Calculated properties

Compound & Space group & Method & Remark & Calculated bandgap [eV] \\
\hline
Au1 Cu2 In2 & P3m1, No. 156 & HSE & - & 0.00 \\
Cs2 Cu2 S1 Se1 & Amm2, No. 38 & HISS+SOC & - & 3.01 \\
SrPt2ZnIn & I-4m2 & r²SCAN+SOC & - & 0.00 \\
ZnVAlO4 & Imma & HSE & doubtful & 2.01 \\